Calculated properties

With r²SCAN+rVV10 shifted to the HSE06 gap, we obtain for MgNaRbCl$_4$ (space group No. 11) an onset of direct absorption at 1 per μm of 6.38 eV, a computed onset above band gap of 0.11 eV, an onset of direct absorption at 10 per μm of 7.31 eV, a direct absorption at 589 nm of 0.00 per μm and an efficiency of an ideal solar cell 0.5 μm thick by direct absorption of 0.0 %. With r²SCAN+rVV10 shifted to the HSE06 gap, we obtain for C$_6$Br$_2$F$_4$ (space group No. 14) an onset of direct absorption at 1 per μm of 4.90 eV, a computed onset above band gap of 0.58 eV, an onset of direct absorption at 10 per μm of 5.32 eV, a direct absorption at 589 nm of 0.00 per μm and an efficiency of an ideal solar cell 0.5 μm thick by direct absorption of 0.0 %. Calculations on C8H12Br4 (space group P21/c) with r²SCAN+rVV10 shifted to the HSE06 gap yield an onset of direct absorption at 1 per μm of 6.00 eV, a computed onset above band gap of 0.12 eV, an onset of direct absorption at 10 per μm of 6.29 eV, a direct absorption at 589 nm of 0.00 per μm and an efficiency of an ideal solar cell 0.5 μm thick by direct absorption of 0.0 %. With r²SCAN+rVV10 shifted to the HSE06 gap, we obtain for C$_{12}$H$_{12}$N$_2$S$_2$ (space group No. 14) an onset of direct absorption at 1 per μm of 3.86 eV, a computed onset above band gap of 0.19 eV, an onset of direct absorption at 10 per μm of 3.89 eV, a direct absorption at 589 nm of 0.00 per μm and an efficiency of an ideal solar cell 0.5 μm thick by direct absorption of 0.1 %. Calculations on Ga$_2$ZnSe$_2$S$_2$ (space group No. 1) with r²SCAN shifted to the HSE06 gap yield an onset of direct absorption at 1 per μm of 2.98 eV, a computed onset above band gap of 0.09 eV, an onset of direct absorption at 10 per μm of 3.78 eV, a direct absorption at 589 nm of 0.00 per μm and an efficiency of an ideal solar cell 0.5 μm thick by direct absorption of 4.9 %. Calculations on β-magnesium molybdate with r²SCAN shifted to the HSE06 gap yield an onset of direct absorption at 1 per μm of 5.36 eV, a computed onset above band gap of 0.16 eV, an onset of direct absorption at 10 per μm of 5.50 eV, a direct absorption at 589 nm of 0.00 per μm and an efficiency of an ideal solar cell 0.5 μm thick by direct absorption of 0.0 %. Calculations on C$_6$H$_8$KN$_5$O$_2$ (space group No. 15) with r²SCAN+rVV10 shifted to the HSE06 gap yield an onset of direct absorption at 1 per μm of 4.76 eV, a computed onset above band gap of 0.01 eV, an onset of direct absorption at 10 per μm of 4.79 eV, a direct absorption at 589 nm of 0.00 per μm and an efficiency of an ideal solar cell 0.5 μm thick by direct absorption of 0.0 %. Calculations on Rb$_2$OHBr (space group No. 11) with r²SCAN+rVV10 shifted to the HSE06 gap yield an onset of direct absorption at 1 per μm of 5.21 eV, a computed onset above band gap of 0.16 eV, an onset of direct absorption at 10 per μm of 6.59 eV, a direct absorption at 589 nm of 0.00 per μm and an efficiency of an ideal solar cell 0.5 μm thick by direct absorption of 0.0 %. With r²SCAN shifted to the HSE06 gap, we obtain for Zn$_2$LiF$_5$ (space group No. 63) an onset of direct absorption at 1 per μm of 7.71 eV, a computed onset above band gap of 1.12 eV, an onset of direct absorption at 10 per μm of 8.17 eV, a direct absorption at 589 nm of 0.00 per μm and an efficiency of an ideal solar cell 0.5 μm thick by direct absorption of 0.0 %. With r²SCAN+U+rVV10 shifted to the HSE06 gap, we obtain for MnNiRb$_2$Cl$_6$ (space group No. 166) an onset of direct absorption at 1 per μm of 3.47 eV, a computed onset above band gap of 0.04 eV, an onset of direct absorption at 10 per μm of 3.78 eV, a direct absorption at 589 nm of 0.00 per μm and an efficiency of an ideal solar cell 0.5 μm thick by direct absorption of 1.4 %. With r²SCAN+rVV10 shifted to the HSE06 gap, we obtain for C$_{11}$H$_{12}$Cl$_2$N$_2$OS$_2$ (space group No. 2) an onset of direct absorption at 1 per μm of 3.96 eV, a computed onset above band gap of 0.00 eV, an onset of direct absorption at 10 per μm of 4.06 eV, a direct absorption at 589 nm of 0.00 per μm and an efficiency of an ideal solar cell 0.5 μm thick by direct absorption of 0.0 %. Calculations on C$_{12}$H$_{32}$Br$_2$NiO$_4$S$_6$ (space group No. 2) with r²SCAN+rVV10 shifted to the HSE06 gap yield an onset of direct absorption at 1 per μm of 3.66 eV, a computed onset above band gap of 0.08 eV, an onset of direct absorption at 10 per μm of 4.75 eV, a direct absorption at 589 nm of 0.00 per μm and an efficiency of an ideal solar cell 0.5 μm thick by direct absorption of 0.4 %. With r²SCAN+rVV10 shifted to the HSE06 gap, we obtain for TlRb$_2$Cs$_3$Cl$_6$ (space group No. 12) an onset of direct absorption at 1 per μm of 5.20 eV, a computed onset above band gap of 0.13 eV, an onset of direct absorption at 10 per μm of 5.69 eV, a direct absorption at 589 nm of 0.00 per μm and an efficiency of an ideal solar cell 0.5 μm thick by direct absorption of 0.0 %. With r²SCAN+rVV10 shifted to the HSE06 gap, we obtain for YGdO$_2$Br$_2$ (space group No. 99) an onset of direct absorption at 1 per μm of 5.74 eV, a computed onset above band gap of 0.14 eV, an onset of direct absorption at 10 per μm of 6.07 eV, a direct absorption at 589 nm of 0.00 per μm and an efficiency of an ideal solar cell 0.5 μm thick by direct absorption of 0.0 %. With r²SCAN shifted to the HSE06 gap with spin–orbit coupling, we obtain for AlNaFr$_2$F$_6$ (space group No. 166) an onset of direct absorption at 1 per μm of 8.22 eV, a computed onset above band gap of 0.11 eV, an onset of direct absorption at 10 per μm of 9.14 eV, a direct absorption at 589 nm of 0.00 per μm and an efficiency of an ideal solar cell 0.5 μm thick by direct absorption of 0.0 %. Calculations on TaUCaO$_6$ (space group No. 163) with r²SCAN+U shifted to the HSE06 gap yield an onset of direct absorption at 1 per μm of 5.10 eV, a computed onset above band gap of 1.49 eV, an onset of direct absorption at 10 per μm of 5.34 eV, a direct absorption at 589 nm of 0.00 per μm and an efficiency of an ideal solar cell 0.5 μm thick by direct absorption of 0.2 %.